Simulation summary

NiTe in R3m, (11-20) surface, 5.2 Å film by DFT (PBEsol) -> surface energy 0.69 J/m2
manganese platinum silicide MnPt7Si2 in I4/mmm, (100) slab, 3.9-Å-thick slab by PET-OMat-S (machine-learned potential) (remark: not the ground state) -> surface energy 1.71 J/m2
VWGeSi3 (110) in P4mm, 4.5-Å-thick slab by DFT (PBEsol) -> surface energy 2.13 J/m2
thallium manganese vanadium chloride TlMnVCl6 in P312, (11-20) slab, 12.6-Å-thick slab by DFT (r2SCAN) (remark: doubtful: the reference from which the result counts may be unsound) -> surface energy 0.11 J/m2
Sc3CP (110) in Cmcm, 10.0-Å-thick slab by r2SCAN+D3(BJ) -> surface energy 2.04 J/m2
MgO2 in Pa-3, (110) surface, 6.8 Å film by mBEEF (remark: doubtful: it includes the strain energy of another functional's geometry) -> surface energy 1.84 J/m2
Sr2MgSn in Fm-3m, (110) surface, 11.3 Å film by PET-MAD-S 1.6 (machine-learned potential) -> surface energy 0.53 J/m2
yttrium zirconium phosphide YZrP2 in R-3m, (10-10) slab, 11.0-Å-thick slab by SOGGA (remark: doubtful: it includes the strain energy of another functional's geometry) -> surface energy 2.10 J/m2
TiIrGe in P-6m2, (11-20) surface, 6.4 Å film by r2SCAN+SOC (remark: doubtful: it includes the strain energy of another functional's geometry) -> surface energy 2.01 J/m2
Fe3Si4 in C2/m, (010) surface, 9.0 Å film by SevenNet-l3i5 (machine-learned potential) -> surface energy 2.09 J/m2
Sc-Rh-Pt-Zn compound ScRhPtZn in F-43m, (110) slab, 4.4-Å-thick slab by PET-MAD-S 1.6 (machine-learned potential) -> surface energy 1.51 J/m2
SrV2O6 in C2/c, (001) surface, 11.2 Å film by DFT (PBEsol) -> surface energy 0.41 J/m2
K3NbSe2Te2 in Fmm2, (110) surface, 8.1 Å film by HISS (remark: doubtful: it includes the strain energy of another functional's geometry) -> surface energy 0.17 J/m2
Nb-Ru-Ni-Al compound NbRu2NiAl2 in Amm2, (010) slab, 4.2-Å-thick slab by r2SCAN+rVV10 -> surface energy 2.46 J/m2
rubidium bismuth fluoride RbBiF6 in R-3, (11-20) slab, 3.9-Å-thick slab by hybrid DFT (HSE06) (remark: doubtful: it includes the strain energy of another functional's geometry) -> surface energy 0.07 J/m2
barium silver fluoride BaAgF6 in C2/m, (010) slab, 7.7-Å-thick slab by DFT (LDA) (remark: doubtful) -> surface energy 0.41 J/m2
La-Pd-In compound La2PdIn2 in C2/m, (010) slab, 4.0-Å-thick slab by rev-vdW-DF2 -> surface energy 1.02 J/m2
SrZrO3 in C2/c, (001) surface, 11.1 Å film by hybrid DFT (HSE06) -> surface energy 0.98 J/m2
CaCo2Si2N (100) in I4/mmm, 5.5-Å-thick slab by hybrid DFT (HSE06) (remark: doubtful: it includes the strain energy of another functional's geometry) -> surface energy 1.94 J/m2
Ni-Cu compound Ni5Cu in P-6m2, (11-20) slab, 6.1-Å-thick slab by PET-OMat-S (machine-learned potential) -> surface energy 2.27 J/m2
Ca6NiAs2 in P-62m, (10-10) surface, 13.6 Å film by PET-OMat-S (machine-learned potential) -> surface energy 0.35 J/m2
Ni-Cu-Al compound NiCu3Al6 in P3m1, (11-20) slab, 6.1-Å-thick slab by PET-OMat-S (machine-learned potential) -> surface energy 1.20 J/m2
Hf4InC2As in P-6m2, (11-20) surface, 6.7 Å film by DFT (r2SCAN) -> surface energy 2.18 J/m2
Ca-Ir-Cu compound Ca4IrCu in C2/c, (001) slab, 10.6-Å-thick slab by DFT (PBEsol) -> surface energy 0.80 J/m2
lead cadmium sulfide Pb4CdS5 in I4/m, (100) slab, 9.2-Å-thick slab by r2SCAN+SOC -> surface energy 0.34 J/m2
ordered AlP0.8Sb0.2 (100) in I-4, 4.4-Å-thick slab by SCAN+rVV10 (remark: doubtful: it includes the strain energy of another functional's geometry) -> surface energy 1.29 J/m2
In2F3 in C2/m, (010) surface, 8.6 Å film by PET-MAD-S 1.6 (machine-learned potential) -> surface energy 0.32 J/m2
Cr-Ni compound CrNi5 in P4/mmm, (110) slab, 8.6-Å-thick slab by r2SCAN+rVV10 (remark: doubtful: the cells may be in different spin or electronic states, so their differences needn't come from the stated change) -> surface energy 2.82 J/m2
rubidium actinium osmium oxide Rb2AcOsO6 in Fm-3m, (110) slab, 6.1-Å-thick slab by DFT (PBEsol) -> surface energy 0.73 J/m2
Ru-Ir compound RuIr in P-3m1, (10-10) slab, 4.7-Å-thick slab by DFT (r2SCAN) -> surface energy 2.76 J/m2
ScCoH3 in Cmcm, (100) surface, 6.9 Å film by DFT (PBEsol) -> surface energy 1.78 J/m2
neodymium copper silicide NdCuSi in P6_3/mmc, (11-20) slab, 4.1-Å-thick slab by DFT (PBEsol) -> surface energy 1.42 J/m2